Computed values

Within r2SCAN+rVV10, CsCl-type NdCd(100) deposited on tetragonal SnO(001) (remark: this method failed a lab check: work of separation) is found to have an interfacial work of separation of 0.90 J/m^2. Within r2SCAN+rVV10, trigonal SnSe2(0001) deposited on cubic AlAs(111)A is found to have an interfacial work of separation of 1.22 J/m^2, a shortest interatomic distance across the interface of 2.37 angstrom and an interface dipole of 0.46 eV. Pt3Sn(111) on a zircon-structured ZrSiO4(100) substrate was studied in r2SCAN+rVV10 (remark: this method failed a lab check: a work of adhesion's change between two substrates), where its interfacial work of separation equals 0.79 J/m^2, its work of adhesion (capped at twice the metal surface energy) equals 0.79 J/m^2 and its contact angle equals 123 degrees. Within r2SCAN+rVV10, I-42d AgAlTe2(101) on P63/m Sr3GaN3(10-11) is found to have an interfacial work of separation of 1.20 J/m^2, a shortest interatomic distance across the interface of 1.76 angstrom and an interface dipole of 2.60 eV. Within r2SCAN+rVV10, bcc Mo(110) deposited on trigonal SrSb2O6(10-11) (remark: this method failed a lab check: work of separation) is found to have an interfacial work of separation of 2.56 J/m^2. Within r2SCAN+rVV10, hexagonal Sm(0001) deposited on Chevrel-phase Mo3Te4(10-11) is found to have an interfacial work of separation of 2.28 J/m^2, a shortest interatomic distance across the interface of 2.94 angstrom and a contact potential difference of -1.65 eV. Within r2SCAN+rVV10, Fm-3m ZrN(100) on I4/mcm Ta2B(101) is found to have an interfacial work of separation of 3.27 J/m^2, a shortest interatomic distance across the interface of 2.10 angstrom and a contact potential difference of -1.43 eV. Within r2SCAN+rVV10, cubic Ir(111) deposited on cubic ZrRh3(111) is found to have an interfacial work of separation of 5.65 J/m^2, a shortest interatomic distance across the interface of 2.71 angstrom and a contact potential difference of 1.06 eV.